Simulation summary

GGA-PBEsol run on tetragonal Mo3B2 in P4/mbm, #127, Cr on the Mo site (Cr_Mo) (12-fold site), 1 in 18 finished: substitution energy = -0.21 eV
HSE run on In2Si2O7 in C2/m, Zn substituting for In, 1 in 6 finished: substitution energy = 3.26 eV
rev-vdW-DF2 run on orthorhombic arsenic dioxide in Pnma, #62, 2D sheet, 1 layer finished: ionization potential = 8.78 eV
GGA-PBEsol run on hexagonal Y5Ge3C in P63/mcm, #193, Zn on the Ge site (Zn_Ge), 1 in 12 finished: density of states within about 0.4 eV of the Fermi level = 0.535 states/eV per atom
r2SCAN+rVV10 run on Ti3InS6 in P-3m1, Cl substituting for S (site 1 of 3), 1 in 24 finished: lattice constant a = 3.403 Å, lattice constant c = 19.74 Å, mean distance from the doped site to its 3 nearest neighbours = 2.535 Å, change in volume per atom = 0.544 %
GGA-PBEsol run on trigonal IrCoNiAl3 in P3m1, #156, Ru on the Ni site (Ru_Ni), 1 in 6 finished: density of states within about 0.4 eV of the Fermi level = 0.487 states/eV per atom, spin polarisation near the Fermi level = 0.87 %, largest spin moment on one atom = 0.342 μB
vdW-DF-C09 run on orthorhombic Mg3LaY2Ir3 in Amm2, #38 (remark: doubtful: it includes the strain energy of another functional's geometry) finished: formation energy = -0.60 eV per atom
r²SCAN run on monoclinic Na2Cu2CrTe4 in C2/m, #12 finished: volume = 24.6 Å³ per atom
GGA-PBEsol run on TiPdSi in P-62m, (10-10) surface, 14.7 Å film finished: surface energy = 2.34 J/m²
HSE run on orthorhombic triiron boride in Pnma, #62, (010) surface plane, 13.0 Å film finished: density of states within about 0.2 eV of the Fermi level = 0.237 states/eV per atom, spin polarisation near the Fermi level = -23.30 %, largest spin moment on one atom = 2.982 μB
GGA-PBEsol run on orthorhombic MnAuGa2 in Pmma, #51 finished: density of states within about 0.4 eV of the Fermi level = 0.503 states/eV per atom, spin polarisation near the Fermi level = -14.46 %, largest spin moment on one atom = 2.457 μB
r²SCAN run on SnGe14C in P3m1, neutral Sn vacancy, 64-atom cell finished: density of states within about 0.4 eV of the Fermi level = 0.157 states/eV per atom
r²SCAN run on orthorhombic KSr2RuO5 in Immm, #71, (010) surface plane, 12.2 Å film (remark: not the ground state) finished: density of states within about 0.2 eV of the Fermi level = 0.150 states/eV per atom, spin polarisation near the Fermi level = 19.79 %, largest spin moment on one atom = 1.658 μB
SCAN+rVV10 run on orthorhombic Cu4SiGe in Imma, #74 (remark: doubtful: it includes the strain energy of another functional's geometry) finished: energy of mixing from Cu2Ge and Cu2Si in the P4/nmm structure = 5.763 meV/atom
GGA-PBEsol run on monoclinic Hf3AuGa3 in C2/m, #12, (001) surface plane, 12.5 Å film finished: surface energy = 2.11 J/m²
HSE run on InGa2As2Sb in I-4m2, (100) surface, 4.2 Å film finished: calculated band gap = 1.45 eV
GW (G0W0 from r2SCAN) run on tetragonal lithium selenate in P4122, #91 finished: calculated band gap = 4.81 eV
GGA-PBEsol run on orthorhombic Cu3InO6 in Cmmm, #65, Cd on the Cu site (Cd_Cu) (4-fold site), 1 in 9 finished: density of states within about 0.4 eV of the Fermi level = 0.598 states/eV per atom, net spin moment of the cell = 0.000 μB, largest spin moment on one atom = 0.000 μB
rVV10 run on Hf3Ta2S3Se7 in P3m1, I substituting for Se (site 4 of 7), 1 in 21 finished: density of states within about 0.4 eV of the Fermi level = 0.386 states/eV per atom
HSE run on Zr3AlC2 MAX phase, Si on the C site (Si_C), 1 in 16 finished: substitution energy = 2.83 eV
HSE run on tetragonal SrMgAu5 in I-4m2, #119, (100) surface plane, 10.7 Å film (remark: doubtful: it includes the strain energy of another functional's geometry) finished: surface energy = 0.90 J/m²
r²SCAN run on tetragonal FeIr4ZnGa2 in P4/mmm, #123, Ge on the Ga site (Ge_Ga) (site 1 of 2), 1 in 8 finished: net spin moment of the cell = 18.14 μB, largest spin moment on one atom = 3.445 μB
PET-OMat-S (machine-learned potential) run on cubic MgZrPdCu in F-43m, #216, (110) surface plane, 9.1 Å film finished: surface energy = 1.31 J/m²
GGA-PBEsol run on FeNi6 in Immm finished: density of states within about 0.4 eV of the Fermi level = 1.271 states/eV per atom, spin polarisation near the Fermi level = -55.79 %, largest spin moment on one atom = 2.614 μB
r²SCAN run on hexagonal Y3NiIn2Ga3 in P-62m, #189 finished: formation energy = -0.61 eV per atom
GGA-PBEsol run on rhombohedral MgNiO3 in R-3, #148 (remark: doubtful) finished: hole mass (harmonic mean over directions) = 4.698 m_e
r²SCAN run on orthorhombic CsTlCu2Cl4 in I222, #23, (100) surface plane, 18.4 Å film finished: electron affinity = 2.55 eV
MACE-MPA-0 (machine-learned potential) run on CdSn3Te4 in P4/mmm finished: volume = 31.8 Å³ per atom
r²SCAN run on orthorhombic Ga3PAs2 in C2221, #20 finished: volume = 21.9 Å³ per atom
GGA-PBEsol run on Au5Zn2 in C2/c, (001) surface, 3.7 Å film (remark: doubtful) finished: work function = 4.56 eV
HSE run on CaInBr3, (010) thin film, about 14 Å thick, with Li for the outermost In finished: calculated band gap = 4.02 eV
r2SCAN+SOC run on orthorhombic Hf2PdZnGe2 in Pmc21, #26, Al on the Zn site (Al_Zn), 1 in 4 (remark: doubtful: it includes the strain energy of another functional's geometry) finished: substitution energy = -0.31 eV